Calculated properties

compound; system; theory; remark; result
wurtzite Al0.67Sc0.33N with Si on 18.8% of the cation sites and compensating vacancies on 6.25% of the cation sites; stress-free, one quasi-random Al20Sc16Si9N48 cell, single domain; HSE; the same calculation in r2SCAN+rVV10 missed its lab check; "d33 23.9 pm/V; d31 -8.0 pm/V; d15 -1.7 pm/V; effective piezoelectric coefficient d33,f of a clamped film along c 13.85 pm/V"
gaseous AuCl(PH3); -; PBE0-D3(BJ); -; "r(Au-Cl) between the central atom and the ligand 2.249 Å; r(Au-P) between the central atom and the ligand 2.207 Å; intrinsic atomic orbital charge on the central Au 0.34 e; Bader charge of the central Au atom 0.12 e"
isolated system of one neutral boron atom and one neutral cesium atom; head-on approach along the lowest potential curve found, at the stated c.m. energy; scalar-relativistic MP2; not checked against measurements; apsis of the collision at 3000 eV 0.2601 Å
non-crystalline InGaZnO₄ carrying 6.9 OH per nm² of surface; "Al atom (in C3H8AlO2; bonded to 2 O, and to 2 O of the surface) of the adsorbed product of the step O-AlMe(OiPr)* + H2O → O-Al(OH)(OiPr)* + CH4 (earlier: AlMe2(OiPr) monomer binds at O-H and loses Me as CH4), coverage 0.86 × 10¹⁴ cm⁻²"; r2SCAN ΔSCF on r2SCAN+rVV10 geometries; "not checked against measurements; one small patch, and a learned potential made the glass; the surface is metastable, as it has a lower form; the product may have lower forms"; "Al 2p3/2 binding energy shift vs. gaseous dimethylaluminum isopropoxide (reference Al bonded to O and 2 C) -0.82 eV; initial-state part of the Al 2p3/2 shift (relative to Al bonded to O and 2 C in gaseous AlMe2(OiPr)) 0.11 eV; final-state (screening) part of the Al 2p3/2 shift (relative to Al bonded to O and 2 C in gaseous AlMe2(OiPr)) -0.93 eV"